Compound  Space group  System  Functional  Remark  Result
Mn<sub>3</sub>V<sub>2</sub>Ta  P4/mmm  neutral Ta antisite on the vanadium site, 24-atom cell  r²SCAN+rVV10  -  average DOS within approximately ±0.4 eV of the Fermi level 0.359 states/eV per atom
PtRhIr<sub>2</sub>  P4/mmm  -  HSE12s  -  average DOS within approximately ±0.4 eV of the Fermi level 1.003 states/eV per atom
ordered Hf<sub>0.75</sub>Ti<sub>0.25</sub>SeTe  P3m1  Ta replacing Hf (next to 3 Se and 3 Te), 1 in 9  DFT (LDA)  -  average DOS within approximately ±0.4 eV of the Fermi level 0.421 states/eV per atom
CoIr<sub>3</sub>La<sub>2</sub>Si<sub>4</sub>  P-4m2  neutral Si vacancy (next to 2 Co, 2 Ir and 1 Si), 30-atom cell  hybrid DFT (HSE06)  -  average DOS within approximately ±0.4 eV of the Fermi level 0.348 states/eV per atom
SrO<sub>3</sub>  Aea2  -  MACE-MPA-0+D3(BJ) (machine-learned potential)  -  minimum optical phonon frequency ω<sub>min</sub> at the Γ point (imaginary modes negative) 82.08 cm^-1
Mn6CoPt  P4/mmm  Ni substituting for Co, 1 in 4  DFT-PBEsol  doubtful  average DOS within approximately ±0.4 eV of the Fermi level 0.849 states/eV per atom; spin polarization near the Fermi level -6.86 %; net spin magnetic moment per cell 8.78 μ_B; maximum site-projected spin moment 2.591 μ_B
Sn<sub>3</sub>Mg<sub>4</sub>Ba<sub>2</sub>Sb  P-4m2  Bi replacing Sb, 1 in 4  DFT (r2SCAN)  doubtful  average DOS within approximately ±0.4 eV of the Fermi level 0.217 states/eV per atom
ordered In<sub>0.5</sub>Al<sub>0.5</sub>As<sub>0.5</sub>Sb<sub>0.5</sub>  Pmmn  neutral Al antisite on the Sb site, 32-atom cell  HSE12s  -  average DOS within approximately ±0.4 eV of the Fermi level 0.330 states/eV per atom
IrRuTaSc  F-43m  Zr replacing Ta, 1 in 8  DFT (r2SCAN)  -  energy of substitution -0.97 eV
Hg<sub>2</sub>Cd<sub>4</sub>S<sub>3</sub>Te<sub>3</sub>  P1  neutral Te antisite on the Cd site (site 2 of 4), 24-atom cell, from the pure elements  BLYP  -  ΔE<sub>f</sub> 2.43 eV
calcium titanate-type Al<sub>2</sub>MgO<sub>4</sub>  -  Au replacing Al, 1 in 12  hybrid DFT (HSE06)  -  energy of substitution 10.78 eV
Cu<sub>4</sub>Co<sub>3</sub> (110)  Imm2  10.1 Å film  r²SCAN+rVV10  -  electron work function 4.92 eV
In<sub>4</sub>Ag<sub>5</sub>  P-1  neutral Ag antisite on the In site (next to 9 Ag and 3 In), 36-atom cell, In-rich  hybrid DFT (HSE06)  doubtful: it includes the strain energy of another functional's geometry  ΔE<sub>f</sub> 0.03 eV
CuRh (110)  I4<sub>1</sub>/amd  11.7 Å film  DFT (r2SCAN)  -  electron work function 4.63 eV
V<sub>2</sub>ZnO<sub>6</sub>  Amm2  neutral Zn antisite on the vanadium site (7-fold site), 36-atom cell  hybrid DFT (HSE06)  -  calculated energy gap between occupied and unoccupied states 1.105 eV; net spin magnetic moment per cell 3 μ_B; maximum site-projected spin moment 1.689 μ_B
InRh<sub>2</sub>Ba (10-10)  R-3m  8.0 Å film  optB88-vdW  doubtful: it includes the strain energy of another functional's geometry  surface energy γ 1.26 J m⁻²